Task: estimate the DFT (PBE) result for delta-TaN (Fm-3m) (remark: doubtful).
Answer: density of states within about 0.2 eV of the Fermi level 0.384 states/eV per atom

Q: What does DFT-LDA give for magnesium tantalate (No. 113) (remark: doubtful: it includes the strain energy of another functional's geometry)?
A: The energy relative to the P42/mnm order is 24.98 meV/atom.

Task: estimate the DFT (PBEsol) result for ZrGeSi2O8 (No. 6) (remark: doubtful: it includes the strain energy of another functional's geometry).
Answer: formation energy -2.58 eV/atom

Task: estimate the GLLB-SC result for GaPSe4 (No. 82) (under biaxial strain of -1.2% in the (001) plane).
Answer: hole mass (harmonic mean over directions) 0.769 m_e